{"formula": "otherwise clean Si(001)-2×1, with its top layer of Ge", "case": "reaction Si2H5* → SiH2* + SiH3* (decomposition of an adsorbed fragment; the group's SiH3 moves to a surface Ge atom that is three or more bonds from its site, and its Si atom bonds to a surface Ge atom that is two bonds from its site) at the two atoms of one dimer (Ge-Si2H5 and Ge-H), 2.36 nm² cell", "xc": "transition-state theory on HSE06-D3(BJ)//r2SCAN+rVV10", "remark": "r2SCAN+rVV10 missed its lab check on barriers; a lower path may exist; a state with two lone dangling bonds may have a lower, spin-polarized form", "log10 of the rate constant of crossing the barrier in s⁻¹ (400 °C)": -5.0, "log10 of the rate constant of crossing the barrier in s⁻¹ (600 °C)": -0.9, "log10 of the rate constant of crossing the barrier in s⁻¹ (800 °C)": 1.6, "log10 of the rate constant of crossing the barrier in s⁻¹ (1000 °C)": 3.3}
{"formula": "Ni_4 on ML 1T-HfS2", "case": "unreacted with the surface", "xc": "r2SCAN+rVV10", "remark": "this method missed its lab check", "energy of the heaped or upright form less the flat-lying form [eV]": 2.18}